DFT results

Within CCSD(T)//ωB97X-D3(BJ), gaseous Rh(CNMe) (name: (methyl isocyanide)rhodium) (remark: not checked against measurements) is found to have a vertical IE of 6.66 eV, an IE_ad of 6.60 eV, an EA_ad of 1.07 eV and an E(neutral) − E(anion) at the anion's equilibrium geometry of 1.39 eV.
gaseous MgBr (name: magnesium monobromide) was studied in ωB97M-V//ωB97X-D3(BJ) (remark: not checked against measurements), where its vertical IE equals 7.59 eV, its IE_ad equals 7.53 eV, its electron affinity (vertical) equals 1.54 eV, its EA_ad equals 1.70 eV and its E(neutral) − E(anion) at the anion's equilibrium geometry equals 1.81 eV.
gaseous PCl2(OiPr) (name: dichloro(isopropoxy)phosphine) was studied in PBE0-D3(BJ)//ωB97X-D3(BJ) (remark: not checked against measurements), where its vertical IE equals 9.83 eV, its IE_ad equals 8.90 eV, its EA_ad equals 0.88 eV and its E(neutral) − E(anion) at the anion's equilibrium geometry equals 3.23 eV.
Within CCSD(T)//ωB97X-D3(BJ), gaseous SeO2(OH) (name: hydroxodioxoselenium) (remark: not checked against measurements) is found to have a vertical IE of 11.29 eV, an IE_ad of 10.21 eV, an electron affinity (vertical) of 3.47 eV, an EA_ad of 3.96 eV and an E(neutral) − E(anion) at the anion's equilibrium geometry of 4.25 eV.